First-principles data

Li2Nb2OsIrGa2 (P-4m2) / DFT-r2SCAN / Nb 4d projected DOS at the Fermi level (states/eV per Nb atom) 0.87 / Os 5d projected DOS at the Fermi level (states/eV per Os atom) 0.86 / Ir 5d projected DOS at the Fermi level (states/eV per Ir atom) 0.42 / Ga 4s projected DOS at the Fermi level (states/eV per Ga atom) 0.008 / Ga 4p projected DOS at the Fermi level (states/eV per Ga atom) 0.57
Cs2CuScBr6 (Fm-3m) / r²SCAN+rVV10 / closest Sc–Br contact distance 2.66 angstrom / closest Cu–Br contact distance 2.67 angstrom / closest Cs–Br contact distance 3.76 angstrom
Mg6HfO8 (Fm-3m) / DFT-r2SCAN / bulk modulus B0 138 GPa
YRhSi3 (I4mm) / DFT-r2SCAN / V/N 16.9 A^3/atom
MoRh2Cu (I4/mmm) / DFT-r2SCAN / resistivity–mean free path product along the worst axis 11.3 ×10⁻¹⁶ Ω m²
C15H16Cl4S2Sn (C2/c) / r²SCAN+rVV10 / average volume of tin atoms by Bader partitioning 13.6 Å^3 / average volume of carbon atoms by Bader partitioning 10.5 Å^3 / average volume of hydrogen atoms by Bader partitioning 6.5 Å^3 / average volume of sulfur atoms by Bader partitioning 22.1 Å^3 / average volume of chlorine atoms by Bader partitioning 32.2 Å^3
SrZnMnSe3 (Cmcm) / DFT-r2SCAN / energy above the convex hull 86 meV per atom / crystal binding energy relative to isolated atoms 3.65 eV per atom / density 5.19 g cm⁻³
Ba2AgN (R3m) / r²SCAN+rVV10 / principal component of the electric field gradient at the silver site 5.61 ×10²¹ V/m² / EFG asymmetry parameter η at the Ag site 0.00 / principal component of the electric field gradient at the nitrogen site 0.48 ×10²¹ V/m² / EFG asymmetry parameter η at the N site 0.00 / absolute value of the nuclear quadrupole coupling constant of nitrogen 0.236 MHz / highest pure quadrupole resonance frequency of nitrogen 0.177 MHz